Computed values

Within r2SCAN, an O atom (bonded to 1 In and 3 Ga; 3.11 Å from the defect) at an O vacancy holding one H (charge +1; as H on metal; the missing O was bonded to 1 In and 2 Ga; nearest metals Ga at 1.9 Å, Ga at 2.0 Å, In at 2.3 Å, In at 3.3 Å and Ga at 3.5 Å) in non-crystalline In-Ga oxide of metal composition In:Ga = 1:2 (remark: such values missed their lab check; a learned potential made the glass) is found to have an oxygen-17 quadrupolar coupling C_Q of 1.90 MHz and a η (EFG) of 0.50.